Computed values

DFT (r2SCAN) run on antimony telluride (Sb2Te3), two-dimensional (2D) nanosheet finished: ionization potential = 4.88 eV
DFT (LDA) run on NbScSi2 (space group Pmn2_1), (010) slab, 13.9 Å thick film finished: ionization potential = 2.56 eV